Compound & Space group & Functional & Energy of formation [eV per atom] \\
\hline
monoclinic gallium aluminum germanide GaAl2Ge3 & P2/m, No. 10 & r²SCAN & 0.32 \\